Simulation summary

MnPd(001) [P4/mmm]/Cu(100) [Fm-3m] by r2SCAN+rVV10 -> separation work 3.07 J/m^2, minimum distance across the interface d_min 2.40 Å, contact potential difference Φ(MnPd) − Φ(Cu) 0.03 eV
FePt(001) [P4/mmm]/TiC(100) [Fm-3m] by r2SCAN+rVV10 -> separation work 3.52 J/m^2, minimum distance across the interface d_min 2.00 Å, contact potential difference Φ(FePt) − Φ(TiC) -0.09 eV
BAs(110) [F-43m]/SrN6(011) [Fddd] by r2SCAN+rVV10 -> separation work 0.54 J/m^2, minimum distance across the interface d_min 1.54 Å, interface dipole 1.98 eV
CdSe(110) [F-43m]/Cu2SnS3(010) [Cc] by r2SCAN+rVV10 -> separation work 0.54 J/m^2, minimum distance across the interface d_min 2.33 Å, interface dipole -0.06 eV
NdCd(100) [Pm-3m]/Cs2S(100) [Pnma] by r2SCAN+rVV10 (remark: this method failed a lab check: work of separation) -> separation work 0.43 J/m^2
Cu3Sn(100) [Pmmn]/YFeO3(110) [Pnma] by r2SCAN+rVV10 (remark: this method failed a lab check: work of separation) -> separation work 0.92 J/m^2
PtSb(10-10) [P63/mmc]/MgI2(0001) [P-3m1] by r2SCAN+rVV10 (remark: this method failed a lab check: work of separation) -> separation work 0.22 J/m^2
P63/mmc Tm(0001) on P63/mmc Hf(0001) by r2SCAN+rVV10 -> separation work 3.06 J/m^2, minimum distance across the interface d_min 3.02 Å, contact potential difference Φ(Tm) − Φ(Hf) -1.28 eV